Calculated properties

rutile TiO2, Ir substituting for Ti (IrTi), charge +2, spin 3/2, about D2h symmetry, nucleus: Ti with 6 O at 1.93 to 2.06 Å, 3.63 Å from the atom with the most spin, mean of 4 alike by HSE06 hybrid DFT (remark: hardly checked against measurements for such a metal) → isotropic ⁴⁷Ti hyperfine coupling a -0.60 MHz, axial ⁴⁷Ti hyperfine coupling b (A∥ = a + 2b) -0.15 MHz